RPBE//r²SCAN+rVV10 predicts that the etch step H2O2(g) → H2O (near the surface, with no covalent bond to it) + O (on the site's own Si and its neighbour Si), with the surface's Si-Si (the named bond) parted (the first reaction of H2O2 near the Si-Si dimer bond of (*Si)2(*SiH)Si(OH)) on Si(100)-(2×1), with one H on each dimer atom (1.18 nm² cell) (remark: r2SCAN+rVV10 missed its lab check on barriers; another bond may react more easily) has an intrinsic barrier from the adsorbed state of 0.69 eV, a transition state energy with respect to the separated reactants of 0.69 eV and an E$_{a}$,rev of 5.49 eV. RPBE//r²SCAN+rVV10 predicts that the reaction N-Hf(C5H5)(NMe2)2* + N2H4 → N-Hf(C5H5)(NMe2)(NHNH2)* + HNMe2 (co-reactant's ligand exchange; following N-H* + HfCp(NMe2)3 → N-Hf(C5H5)(NMe2)2* + HNMe2; the grafted Hf is bonded to one NH of the surface) on NH$_{2}$/NH-terminated β-Si$_{3}$N$_{4}$(0001) (6.0 NH$_{2}$ nm⁻², 6.0 NH nm⁻²) (slab model with a 1.50 nm² lateral cell) (remark: r2SCAN+rVV10 missed its lab check on barriers) has a forward reaction barrier from the adsorbed state of 1.20 eV, an E$_{TS}$ relative to separated reactants of 1.32 eV, a reverse barrier from the adsorbed products of 0.50 eV and an overall reaction barrier, maximum energy rise from any state to a subsequent state, including product desorption of 1.32 eV.